Simulation summary

At the HISS level, CaBiO3 (R3, rhombohedral) (P = 5 GPa) shows a calculated smallest direct gap of 3.982 eV.
According to r2SCANh, RbLuSe2 (R-3m, rhombohedral) has a calculated smallest direct gap of 3.777 eV.
At the r2SCAN level, CsKAgSb (P21/m, monoclinic) ((001)-plane biaxial strain: -3.6%) shows a calculated smallest direct gap of 1.242 eV.
According to HSE06, YScAl2N4 (P2/m, monoclinic) has a calculated smallest direct gap of 1.738 eV.
At the HISS level, Fr4Na4Te3Se (I4mm, tetragonal) (+1% [110] uniaxial strain) shows a calculated smallest direct gap of 2.801 eV, an energy relative to the unstrained cell of 0.275 meV/atom and a uniaxial stress, positive in tension of 0.227 GPa.
At the DD-r2SCANH level, SrGeTeO6 (P312, trigonal) shows a calculated smallest direct gap of 7.037 eV.
According to DD-r2SCANH, Ba2AlTaO6 (Fm-3m) has a calculated smallest direct gap of 6.074 eV.
According to r2SCAN, ScAlTa2O8 (P2/m) has a calculated smallest direct gap of 2.798 eV.
At the N12-SX level, LiRb2TeF (P4/mmm, tetragonal) shows a calculated smallest direct gap of 1.577 eV.
In experiments on SrSe (Fm-3m), the smallest direct gap is 4.47 eV (NaCl structure, 2 K, at X). At the GW (G0W0@LDA) level, rocksalt strontium monoselenide (Fm-3m, cubic) shows a calculated smallest direct gap of 3.865 eV.
At the HSEsol level, Ga3PAsBi (Imm2) (on the lattice of Ga3PAsSb) shows a calculated smallest direct gap of 0.459 eV.
According to HSE06, Ba3SrZn2S6 (Cm, monoclinic) has a calculated smallest direct gap of 3.032 eV.
At the LDA level, BaHgS2 (R-3m, rhombohedral) shows a calculated smallest direct gap of 2.710 eV.
At the HSE06 level, K2Li4BiAs (Pmm2, orthorhombic) shows a calculated smallest direct gap of 0.831 eV.
According to HSE06, MgPb2SnS4 (C2/m, monoclinic) (same cell size and shape as MgPb2SnSe4) has a calculated smallest direct gap of 1.490 eV.
According to optPBE-vdW, YSc2InN4 (Pmm2, orthorhombic) ((010)-plane biaxial strain: +1%) has a calculated smallest direct gap of 0.746 eV.